HSE run on rutile germania in P42/mnm, no. 136, Ga substitutional on Ge, charge 0, spin 1/2, about Cs symmetry, nucleus: O with 3 Ge at 1.89 to 1.90 Å, 2.64 Å from the atom with the most spin, mean of 2 alike finished: ¹⁷O A-tensor eigenvalue of smallest magnitude = 1.68 MHz, ¹⁷O HFC principal value Aii (second largest in magnitude) = 2.02 MHz, largest-magnitude principal value of the ¹⁷O hyperfine tensor = -15.8 MHz, core correction A1c to the ¹⁷O Fermi-contact hyperfine coupling = 4.58 MHz
HSE run on MgO (magnesia), complex formed by a Li substitutional on Mg and a Ga substitutional on Mg, charge +1, spin 1/2, about Cs symmetry, nucleus: O with 5 Mg at 2.14 to 2.22 Å and 1 Li at 2.31 Å, with the most spin (remark: HSE06, which gave the structure, may spread the hole too far) finished: ¹⁷O A-tensor eigenvalue of smallest magnitude = 64.9 MHz, ¹⁷O HFC principal value Aii (second largest in magnitude) = 65.0 MHz, largest-magnitude principal value of the ¹⁷O hyperfine tensor = -244 MHz, core correction A1c to the ¹⁷O Fermi-contact hyperfine coupling = 86.7 MHz
HSE run on sapphire (aluminum oxide), complex formed by an interstitial Cu atom and a Ca substitutional on Al, charge +1, spin 1/2, about C1 symmetry, nucleus: O with 4 Al at 1.93 to 2.10 Å and 1 Cu at 2.02 Å, 2.02 Å from the atom with the most spin finished: ¹⁷O A-tensor eigenvalue of smallest magnitude = -5.85 MHz, ¹⁷O HFC principal value Aii (second largest in magnitude) = -5.98 MHz, largest-magnitude principal value of the ¹⁷O hyperfine tensor = -25.8 MHz, core correction A1c to the ¹⁷O Fermi-contact hyperfine coupling = 4.60 MHz
HSE run on monoclinic zirconium dioxide in P21/c, no. 14, Ir substitutional on Zr, charge +3, spin 2, about C1 symmetry, nucleus: O with 3 Zr at 2.17 to 2.24 Å, 2.92 Å from the atom with the most spin finished: ¹⁷O A-tensor eigenvalue of smallest magnitude = 18.7 MHz, ¹⁷O HFC principal value Aii (second largest in magnitude) = 19.2 MHz, largest-magnitude principal value of the ¹⁷O hyperfine tensor = -73.1 MHz, core correction A1c to the ¹⁷O Fermi-contact hyperfine coupling = 26.3 MHz
HSE run on ordered Hf0.5Zr0.5O2 in Pc, no. 7, complex formed by an Y substitutional on Zr and a N substitutional on O, polar orthorhombic phase, Hf and Zr in alternate (001) planes, charge +3, spin 1/2, on the O site with 1 Hf and 2 Zr at a mean 2.11 Å, about C1 symmetry, nucleus: O with 2 Hf at 2.06 to 2.36 Å and 2 Zr at 2.16 to 2.22 Å, 3.5 Å from the atom with the most spin finished: ¹⁷O A-tensor eigenvalue of smallest magnitude = -1.41 MHz, ¹⁷O HFC principal value Aii (second largest in magnitude) = -1.45 MHz, largest-magnitude principal value of the ¹⁷O hyperfine tensor = -5.99 MHz, core correction A1c to the ¹⁷O Fermi-contact hyperfine coupling = 1.05 MHz
HSE run on monoclinic hafnia in P21/c, no. 14, complex formed by a W substitutional on Hf and a La substitutional on Hf, charge -2, spin 3/2, about C1 symmetry, nucleus: O with 1 Hf at 2.02 Å, 1 W at 2.03 Å and 1 La at 2.24 Å, 2.03 Å from the atom with the most spin finished: ¹⁷O A-tensor eigenvalue of smallest magnitude = 0.68 MHz, ¹⁷O HFC principal value Aii (second largest in magnitude) = -0.91 MHz, largest-magnitude principal value of the ¹⁷O hyperfine tensor = 5.27 MHz, core correction A1c to the ¹⁷O Fermi-contact hyperfine coupling = 1.73 MHz
HSE run on antiferrodistortive STO, complex formed by an O monovacancy and a Mg substitutional on Ti, charge +1, spin 1/2, on the O site with 4 Sr and 2 Ti at a mean 2.49 Å, about C1 symmetry, nucleus: O with 2 Ti at 1.93 to 2.02 Å and 3 Sr at 2.65 to 2.85 Å, 2.85 Å from the atom with the most spin (remark: this charge is never the stable one; some of the distortion may be the host's own) finished: ¹⁷O A-tensor eigenvalue of smallest magnitude = 0.14 MHz, ¹⁷O HFC principal value Aii (second largest in magnitude) = 0.19 MHz, largest-magnitude principal value of the ¹⁷O hyperfine tensor = -16.7 MHz, core correction A1c to the ¹⁷O Fermi-contact hyperfine coupling = 4.83 MHz
HSE run on ZnO (zinc(II) oxide), complex formed by a Si substitutional on Zn and a Cu substitutional on Zn, charge +2, spin 1/2, about C1 symmetry, nucleus: O with 1 Si at 1.64 Å and 2 Zn at 2.07 to 2.09 Å, 2.51 Å from the atom with the most spin finished: ¹⁷O A-tensor eigenvalue of smallest magnitude = 1.51 MHz, ¹⁷O HFC principal value Aii (second largest in magnitude) = 2.33 MHz, largest-magnitude principal value of the ¹⁷O hyperfine tensor = 2.67 MHz, core correction A1c to the ¹⁷O Fermi-contact hyperfine coupling = -0.04 MHz